r2SCAN+rVV10 gives In2AlAsSe3 in Cm a K_0 of 38 GPa.
r²SCAN gives CaIn2S4 (calcium indium sulfide) in P4122 a m_h (∥ ab) of 1.7 m_e and a m*_h,∥c of 2.1 m_e.
r²SCAN gives La2Rh4AuGe3 in P-4m2 a formation energy per atom of -0.8 eV per atom.
r2SCAN shifted to the HSE06 gap gives Rb2AlHF4 in P4/mmm a n(E ⊥ c) at 589 nm of 1.42 and a c-axis refractive index at 589 nm of 1.46.
r2SCAN+rVV10 predicts that C12H24MnN6O8 in P-1 has an atomic volume of 9 Å³ per atom.
r²SCAN predicts that Li3ScU2Se6 in C2/m has a calculated band gap E_g of 0.0 eV.
r²SCAN gives Hf4Fe2Ga5 in P2/m a local magnetic moment on Fe of 1.41 Bohr magnetons.
r2SCAN+rVV10 predicts that Sr3NI3 in C2/m has an EFG tensor eigenvalue V_zz for N of 1.72 ×10²¹ V/m², an EFG asymmetry parameter η at the N site of 0.20, a N quadrupolar coupling constant C_Q (absolute value) of 0.850 MHz and a highest nuclear quadrupole resonance frequency of nitrogen of 0.679 MHz.
r²SCAN gives NiRh2Pt6 in C2/m a K_0 of 248 GPa.
r²SCAN gives Sr5Cr2N6 in C2/c a net magnetization of 0.0 Bohr magnetons per atom.
r2SCAN+U gives MnIn2PaO6 in R3 an average Bader volume of Mn of 10.8 Å3, an average Bader volume of In of 12.4 Å3, an average Bader volume of Pa of 17.4 Å3 and an average Bader volume of O of 13.7 Å3.
r²SCAN predicts that PuSeS in P21/c has an atomic volume of 22 Å³ per atom.
r2SCAN+rVV10 shifted to the HSE06 gap predicts that ThSnTe3 in P21/m has a calculated absorption threshold measured from the band-gap energy of 0.21 eV, a photon energy at which the direct absorption coefficient reaches 10 μm⁻¹ of 1.74 eV, a direct absorption coefficient at 589 nm of 21 per μm and a theoretical maximum power conversion efficiency of a 0.5 μm thick solar cell from direct absorption of 27.3 %.
HSE gives CsBa2BiO5 in Immm a calculated direct band gap of 2.94 eV, a calculated fundamental gap including spin–orbit effects of 2.84 eV and a calculated E_g^dir (with SOC) of 2.98 eV.
r2SCAN+rVV10 gives BaGa2I8 in C2/m an energy spacing of the two uppermost valence bands of 0.00 eV.
r2SCAN+rVV10 gives AgAuF5 in C2/c a formation energy per atom of -1.2 eV per atom.
r²SCAN gives Cu6WSiS8 in P63mc a m_h (∥ ab) of 2.1 m_e and a m*_h,∥c of 1.3 m_e.
r2SCAN+rVV10 predicts that Tl2TeI2Br4 in I4/m has a m_h (∥ ab) of 2.1 m_e and a m*_h,∥c of 1.7 m_e.
r²SCAN predicts that Cu2Si in C2/m has a shortest Cu–Si bond length of 2.44 Å.
r²SCAN predicts that LaY3Pd4 in Pm has a ρλ figure of merit along the worst transport axis of 27.3 ×10⁻¹⁶ Ω m².
r²SCAN predicts that the 119Sn Mössbauer spectrum of In3Ga8Sn in P3m1 has a δ(Sn) relative to CaSnO3 or SnO2 of 3.03 mm/s, a Sn Mössbauer ΔE_Q of 0.31 mm/s, an EFG tensor eigenvalue V_zz for Sn of -3.76 ×10²¹ V/m² and an EFG asymmetry parameter η at the Sn site of 0.00.
r²SCAN predicts that Zr5Ge3O in P63/mcm has a shortest Zr–O bond length of 2.39 Å, a shortest Zr–Ge bond length of 2.79 Å and a closest Zr–Zr contact distance of 2.81 Å.
r2SCAN shifted to the HSE06 gap predicts that Cu2ZrSeS2 in C2/m has a refractive index along the b axis at 589 nm of 3.26, an index of refraction at 589 nm along a principal axis tilted 20° from a of 3.26 and a refractive index at 589 nm at 28° to the c axis of 3.83.
r²SCAN gives Zr2Fe in I4/mcm an average Bader volume of Zr of 18.7 Å3 and an average Bader volume of Fe of 19.6 Å3.
r²SCAN predicts that Am in Fm-3m has a largest on-site spin moment (sphere-integrated) of 7.01 Bohr magnetons.
r2SCAN+U+rVV10 predicts that Tl2AgMnBr5 in Cmc21 has an average Bader volume of Tl of 30.2 Å3, an average Bader volume of Ag of 22.6 Å3, an average Bader volume of Mn of 12.9 Å3 and an average Bader volume of Br of 33.3 Å3.
r²SCAN gives YSc2RhPd2Sn3 in Amm2 a DOS at the Fermi level of 0.35 per eV per atom.
r²SCAN predicts that Zr5Zn2Sb in I4/mcm has an atomic volume of 21 Å³ per atom.
HSE predicts that 2-manganese tetraphosphide has a calculated direct band gap of 1.69 eV and a calculated fundamental gap including spin–orbit effects of 1.54 eV. Measurements on MnP4 (monoclinic 8-layer (8L), C2/c) find a band gap of 0.28 eV (single crystal, thermal gap, twice the resistivity activation energy, resistivity vs temperature).
r2SCAN+rVV10 gives C12H10Cl2HgN4O2 in P2/c a formation energy per atom of -0.2 eV per atom.
r2SCAN+U predicts that C16H12K2N4O22U in P-1 has a calculated band gap E_g of 2.7 eV.
r2SCAN+U predicts that BiFe2InO6 in R3 has a density-of-states mass of conduction electrons of 1.6 m_e, an effective density of states at the conduction band edge at 300 K of 5.1e+19 per cm³, a separation between the lowest conduction band and the next one of the same spin of 0.27 eV, an energy separation to the opposite-spin conduction band minimum of 0.12 eV, a m_h* of 2.2 m_e and a hole DOS mass m_dh of 2.1 m_e.